Simulation summary

compound & symmetry & case & method & remark & result \\
\hline
zinc-blende GaAs & F-43m & Ta on Ga's site, charge +1, spin 1/2, about D2d symmetry, nucleus: Ga with 4 As at 2.44 to 2.48 Å, 4.05 Å from the atom with the most spin, mean of 8 alike & HSE06 & the isotropic part lacks core polarization & isotropic ⁶⁹Ga hyperfine coupling a 100 MHz; axial ⁶⁹Ga hyperfine coupling b (A∥ = a + 2b) 4.09 MHz \\
reaction Hf(CH3O)(MeCp)2(CH3)(g) + SiH3Cl(g) → HfSi(s) + 2 cyclo[C(CH2)CHCHCHCH](g) + HCHO(g) + 2 H2(g) + CH4(g) + HCl(g) & - & - & RPBE//rev-vdW-DF2 & this method missed its lab check, putting depositions too far uphill & electronic reaction energy 4.67 eV; reaction free energy with each gas at 1 bar (200 °C) 0.97 eV; reaction free energy with each gas at 1 bar (300 °C) 0.30 eV; reaction free energy with each gas at 1 bar (400 °C) -0.36 eV \\
initially bare Rh(111), after adsorbing 12.1 N per nm² & - & reaction N(g) → N(surface), 0.75 nm² cell & rev-vdW-DF2//r²SCAN+rVV10 & r2SCAN+rVV10 missed its lab check; a rebuilt layer, which a real surface needn't reach; r2SCAN+rVV10's magnetism here may be an artefact & mean reaction energy (from zero up to this coverage) -4.83 eV \\
zinc blende SiC & - & Mn-on-Si substitution, net magnetization 4 μB (q = -1), 5 μB (q = -2) & HISS & such values missed their lab check & relaxation energy (charge -1, from the geometry of charge -2) 0.34 eV; Huang Rhys factor (charge -1, from the geometry of charge -2) 4.4; effective phonon energy (charge -1, along the -1/-2 configuration coordinate) 70 meV; relaxation energy (charge -2, from the geometry of charge -1) 0.38 eV; Huang Rhys factor (charge -2, from the geometry of charge -1) 4.8; effective phonon energy (charge -2, along the -1/-2 configuration coordinate) 74 meV \\
amorphous oxide of In and Zn in the atomic ratio 1:2 & - & O atom (bonded to 1 In and 3 Zn; to 2 In and 2 Zn without the defect; 1.88 Å from the defect) at an O vacancy holding one H (charge +1; as H on metal; the missing O was bonded to 3 In and 2 Zn; nearest metals Zn at 1.9 Å, In at 2.1 Å, In at 2.5 Å, In at 2.7 Å and Zn at 2.7 Å) & LAK on r²SCAN geometries & such values missed their lab check; a learned potential made the glass & quadrupole coupling C_Q of ¹⁷O 2.66 MHz \\
amorphous oxide of In and Ga in the atomic ratio 1:5 & - & Ga atom (neighbours O at 1.79, 1.80, 1.85 and 1.95 Å; nearest metal Ga at 2.73 Å; 2.97 Å from the defect) at interstitial H (charge +1; as a hydroxyl; nearest metals Ga at 2.4 Å, In at 2.6 Å, Ga at 2.7 Å, Ga at 2.9 Å and Ga at 3.0 Å) & HSE06 on r²SCAN geometries & such values missed their lab check; a learned potential made the glass & quadrupole coupling C_Q of ⁷¹Ga 25.9 MHz; field-gradient asymmetry η 0.57 \\
Zr adatom on a free-standing 1T-PtS$_{2}$ monolayer containing a single top-layer S vacancy & - & - & RPBE on r²SCAN+rVV10 geometries & the same calculation in r2SCAN+rVV10 missed its lab check; at its deepest site the atom has taken the place of one Pt, which it pushed off; a lower state that displaces an atom of the sheet isn't counted & binding energy (at its deepest site, against the free atom, positive if bound) 7.04 eV; energy relative to an adatom on the pristine sheet (at its deepest site) -2.22 eV \\
GaN & - & complex formed by a Ca-on-Ga substitution and a P-on-N substitution, charge 0, spin 1/2, about C3v symmetry, nucleus: N with 4 Ga at 1.95 to 1.97 Å, 3.13 Å from the atom with the most spin, mean of 3 alike & HSE06 & - & net p spin on the atom (in its PAW sphere) 0.043 electrons \\
a-Si$_{3}$N$_{4}$ with 4.3 NH$_{2}$ sites/nm² and 4.3 NH sites/nm² & - & band of the rock of NH2 bonded to Si (mixed with the motion of the slab's own bonds; the higher in wavenumber of 2 such; one mode per cell) at the reacting site before the step N-H* + HfCl4 → N-HfCl3* + HCl, cell area 1.2 nm² & rev-vdW-DF2 & such values missed their lab check in r2SCAN+rVV10; one small patch, and a learned potential made the glass & harmonic wavenumber 928 cm-1 \\
melt-quenched amorphous InGaZnO$_{4}$ (quench rate 3 K/ps) & - & O atom (bonded to 1 In and 2 Ga; 3.09 Å from the defect) at an O vacancy (charge 0; the missing O was bonded to 1 In, 1 Ga and 1 Zn; nearest metals Ga at 1.6 Å, Zn at 1.6 Å, In at 1.9 Å, Ga at 3.5 Å and Ga at 3.6 Å) & r2SCAN & such values missed their lab check; a learned potential made the glass & quadrupole coupling C_Q of ¹⁷O 5.83 MHz; field-gradient asymmetry η 0.10 \\
monoclinic ZrO$_{2}$ & P2$_{1}$/c & C interstitial, total magnetization (μB): 1 for q = -3, 0 for q = -4, metastable minimum for q = -3 & HISS & one charge is never the lowest (negative U); the same atoms are lower as another defect; such values missed their lab check & relaxation energy (charge -3, from the geometry of charge -4) 1.39 eV; Huang Rhys factor (charge -3, from the geometry of charge -4) 55; effective phonon energy (charge -3, along the -3/-4 configuration coordinate) 21 meV; relaxation energy (charge -4, from the geometry of charge -3) 1.43 eV; Huang Rhys factor (charge -4, from the geometry of charge -3) 52; effective phonon energy (charge -4, along the -3/-4 configuration coordinate) 24 meV \\
the gas-phase dissociative electron attachment e⁻ + CrCp(CO)2(NO) → CrCp(CO)2 + NO⁻ & - & - & ωB97M-V//ωB97X-D3(BJ) & not checked against measurements; the double hybrid and the other functionals disagree & thermochemical threshold energy at 0 K 2.00 eV \\